Calculated properties

hydroxylated m-HfO$_2$($\bar{1}$11) slab with 2.3 singly coordinated and 2.3 bridge-bonded OH groups per nm² of surface, Cl atom (in Cl4Ta; bonded to Ta, and to Hf of the surface; Cl-Ta 2.44 Å, Cl-surface Hf 2.81 Å) of the adsorbed product of the step O-H* + TaCl5 → O-TaCl4* + HCl, adsorbed at a surface density of 0.76 × 10¹⁴ per cm² by r²SCAN ΔSCF on r²SCAN+rVV10 geometries (remark: not checked against measurements; the product may have lower forms) → core-level Cl 2p3/2 binding-energy shift relative to Cl bonded to Ta in gaseous TaCl$_5$, a mean over 5 such atoms -2.24 eV, initial-state Cl 2p3/2 core-level shift vs. Cl bonded to Ta in gas-phase TaCl$_5$, averaged over 5 such atoms -1.19 eV, chlorine 2p3/2 shift, final-state (screening) part, relative to Cl bonded to Ta in gaseous TaCl$_5$, averaged over 5 such atoms -1.05 eV
hydroxylated α-Al2O3(0001), with 15.3 bridging OH per nm², Cl atom (bonded to Sn; accepting 2 H bonds from O; one of 2 alike) of intact adsorbed SnCl2, coverage 0.73 per nm² by HSE06 ΔSCF on r²SCAN+rVV10 geometries (remark: not checked against measurements) → Cl 2p3/2 binding energy shift relative to Cl bonded to Sn in gas-phase SnCl$_2$ -3.00 eV
fluorinated wurtzite ZnO(10-10), with 11.9 F per nm², Cl atom (bonded to 2 Zn of the surface) of reacted AlCl3 (split into AlCl2 (on F and O) and Cl (on Zn)), coverage 0.75 per nm² by HSE06 ΔSCF on r²SCAN+rVV10 geometries (remark: not checked against measurements; the surface is metastable, as it has a lower form; other products may be lower) → Cl 2p3/2 binding energy shift relative to Cl bonded to Al in gas-phase AlCl$_3$ -0.74 eV